At the r2SCAN level, Zr₅TiZn₆ (space group Cmmm) shows a calculated band gap of 0.00 eV.
According to TM, a neutral gallium antisite on the antimony site (Ga(Sb)) in Hf₃Ti₇Ga₃Sb₃ (space group P-62m) (32-atom supercell) has a density of states within about 0.4 eV of the Fermi level of 0.745 states/eV per atom.
At the r2SCAN+SOC level, a (110)-oriented surface of B2 VRu (4.2 Å thin film) shows a surface energy of 2.43 J/m².
At the HSE06 level, a (010)-oriented surface of BaAu₂GeTe₄ (space group I222) (15.9 Å thin film) shows a calculated smallest direct gap of 1.141 eV.
According to r2SCAN, In₄Ga₃Te₆Se (space group P-1) has a volume of 27.4 Å³ per atom.
At the r2SCAN level, Ba3AlO (space group Pm-3m) shows an energy of formation of -1.20 eV per atom.
According to HISS+SOC, a (0001)-oriented surface of Ca₃InN₃ (space group P6₃/m) (7.5 Å thin film) has an electron affinity of 2.48 eV.
According to r2SCAN, a slab cut parallel to the (100) plane of NbPd (film thickness ~9 Å, plane indexed on the ordered lattice, Hf replacing the outermost Nb atoms) has a density of states within about 0.2 eV of the Fermi level of 0.673 states/eV per atom.
According to r2SCAN+SOC, the (110) surface of MgCdSSe (space group P4/mmm) (10.9 Å film) has an ionization potential of 5.16 eV.
According to optB88-vdW, Hf2ZrCN2 (space group Immm) (remark: doubtful: it includes the strain energy of another functional's geometry) has an energy of formation of -1.84 eV per atom.
According to r2SCAN, RbScF2Cl2 (space group P4/mmm) has a lattice constant a of 4.059 Å, a lattice constant c of 8.492 Å, a density of 2.841 g/cm³, a mean distance to the nearest neighbour of 2.407 Å and a mean distance from Sc to its 4 nearest neighbours of 2.029 Å.
According to HSE06, substitutional sulfur on the selenium site (S(Se)) (next to 3 Cd and 3 Pb) in Pb₄CdSe₂Te₃ (space group Cm) (1/6 substitution) (remark: doubtful: it includes the strain energy of another functional's geometry) has a substitution energy of 0.24 eV.